compound  system  theory  remark  result
reaction Rh(MeCp)* + H* → Rh* + MeCpH* on Rh(211)  MeCpH: 1-methylcyclopentadiene  harmonic transition-state theory on r2SCAN+rVV10//rev-vdW-DF2  the same calculation in rev-vdW-DF2 missed its lab check on barriers; an adsorbate's ring lies on the surface, and has nearly left its metal; the saddle is only one stage's, and another may be higher; the barrier may be too low, as DFT didn't follow the whole path; DFT didn't follow the whole path; the slab's lower magnetic state isn't used  200 °C forward rate constant per site at unit coverages, log10(k/s⁻¹) -5.0; 300 °C forward rate constant per site at unit coverages, log10(k/s⁻¹) -2.0; 400 °C forward rate constant per site at unit coverages, log10(k/s⁻¹) 0.1
surface dissociation step CHCHCHCH* + * → CHCHCCH* + H* on Hf/N-terminated HfN(100)  -  harmonic transition-state theory on rev-vdW-DF2  this method missed its lab check on barriers  log10 of the forward rate constant in s⁻¹ at 200 °C 0.7; log10 of the forward rate constant in s⁻¹ at 300 °C 2.9; log10 of the forward rate constant in s⁻¹ at 400 °C 4.5; base-10 logarithm of the per-site reverse rate constant in s⁻¹ at 300 °C and unit coverages 5.7
dissociation of adsorbed CH3CH2OH into adsorbed CH3CHOH and H on Cl-precovered Mo(110) (8.9 Cl atoms per nm²)  periodic surface cell of 1.12 square nanometres  harmonic transition-state theory on RPBE//rev-vdW-DF2  the layer rearranges into a higher form than its reference, and a lower one may exist; only an estimate, as no saddle converged; the reactant is unbound in this method, so this means little  log10 of the forward rate constant in s⁻¹ at 200 °C -15.5; log10 of the forward rate constant in s⁻¹ at 300 °C -11.0; log10 of the forward rate constant in s⁻¹ at 400 °C -7.9
elementary step AlH2(acac)(ads) → AlH2(ads) + acac(ads) on NiAl(100) with Al termination  acac: acetylacetonate  harmonic transition-state theory on optB88-vdW//rev-vdW-DF2  the same calculation in rev-vdW-DF2 missed its lab check on barriers; a bond is so stretched that an adsorbate may be little more than its pieces  log10 of the forward rate constant in s⁻¹ at 200 °C 3.9; log10 of the forward rate constant in s⁻¹ at 300 °C 5.6; log10 of the forward rate constant in s⁻¹ at 400 °C 6.8